Computed values

At the DFT-HSE06 level, caesium cadmium triiodide (Fmmm, #69) shows a heat of formation of -1.1 eV/atom. According to r2SCAN+rVV10, hexaboron monoxide (R-3m, #166) has a heat of formation of -0.8 eV/atom.